Calculated properties

[r2SCAN+U] Ca3MgFe4(CO3)10 (#1): D_calc = 3.08 g cm⁻³, E_hull (compound itself excluded from the hull) = 18 meV per atom
[r2SCAN] Hf2Co3Al (#194): D_calc = 11.20 g cm⁻³, E_hull (compound itself excluded from the hull) = 141 meV per atom, atomisation energy per atom = 5.45 eV per atom, total density of states (TDOS) at E_F = 0.83 per eV per atom
[r2SCAN] BaCrHfO6 (#11): D_calc = 4.97 g cm⁻³, E_hull (compound itself excluded from the hull) = 194 meV per atom, atomisation energy per atom = 6.01 eV per atom
[r2SCAN+rVV10] α-SnS (Pnma): D_calc = 5.10 g cm⁻³, E_hull (compound itself excluded from the hull) = -87 meV per atom, atomisation energy per atom = 3.79 eV per atom; vs measured: density 5.08 g/cm³ (288 to 298 K), cohesive energy 682 kJ/mol, or 3.53 eV per atom (heats of formation)
[r2SCAN+U] GdMo16O44 (P1): D_calc = 4.17 g cm⁻³, E_hull (compound itself excluded from the hull) = 2 meV per atom
[r2SCAN] Nb2InSn (#8): D_calc = 8.10 g cm⁻³, E_hull (compound itself excluded from the hull) = 49 meV per atom, atomisation energy per atom = 4.76 eV per atom, total density of states (TDOS) at E_F = 0.81 per eV per atom
[r2SCAN] Hf2VN4 (P63/mmc): D_calc = 9.50 g cm⁻³, E_hull (compound itself excluded from the hull) = 68 meV per atom, total density of states (TDOS) at E_F = 0.51 per eV per atom
[r2SCAN+rVV10] Hf2PNS (#166): D_calc = 8.22 g cm⁻³, E_hull (compound itself excluded from the hull) = 94 meV per atom, atomisation energy per atom = 6.62 eV per atom
[r2SCAN] YIn3N4 (#55): D_calc = 7.10 g cm⁻³, E_hull (compound itself excluded from the hull) = 234 meV per atom, atomisation energy per atom = 4.14 eV per atom
[r2SCAN] KTmAgO2 (#11): D_calc = 7.17 g cm⁻³, E_hull (compound itself excluded from the hull) = 65 meV per atom, total density of states (TDOS) at E_F = 0.06 per eV per atom
[r2SCAN] LaAg3Zn5 (#62), non-spin-polarized: D_calc = 7.92 g cm⁻³, atomisation energy per atom = 2.38 eV per atom, total density of states (TDOS) at E_F = 0.468 per eV per atom
[r2SCAN] FeIrPd2 (I4/mmm): D_calc = 13.43 g cm⁻³, atomisation energy per atom = 4.99 eV per atom, total density of states (TDOS) at E_F = 0.516 per eV per atom
[r2SCAN] Cs3SI (Cmcm): D_calc = 3.53 g cm⁻³, E_hull (compound itself excluded from the hull) = 46 meV per atom, atomisation energy per atom = 2.66 eV per atom
[r2SCAN] SrPdBi2 (Pmm2), no spin: D_calc = 8.54 g cm⁻³, atomisation energy per atom = 3.22 eV per atom, total density of states (TDOS) at E_F = 0.495 per eV per atom
[r2SCAN+U] NaCuO2 (Fd-3m): D_calc = 4.95 g cm⁻³, E_hull (compound itself excluded from the hull) = 60 meV per atom
[r2SCAN] dicobalt nitride (#115): D_calc = 7.31 g cm⁻³, E_hull (compound itself excluded from the hull) = 243 meV per atom, atomisation energy per atom = 4.51 eV per atom, total density of states (TDOS) at E_F = 0.28 per eV per atom; vs measured: Co2N (Pnnm): density 7.66 g/cm³ (X-ray density)